Computed values

Al<sub>3</sub>NiCoRh (P3m1) | MACE-MPA-0 (machine-learned potential) | formation enthalpy -0.8 eV atom⁻¹
NbCo6Al5 (Cmmm) | SevenNet-l3i5 (machine-learned potential) | formation enthalpy -0.6 eV atom⁻¹
GaTl<sub>2</sub>Cs<sub>3</sub>O<sub>6</sub> (C2/m) | DFT-LDA (remark: doubtful: it includes the strain energy of another functional's geometry) | formation enthalpy -1.5 eV atom⁻¹
TlNa<sub>2</sub>PO<sub>4</sub> (I-42m) | r2SCAN+D3(BJ) | formation enthalpy -2.1 eV atom⁻¹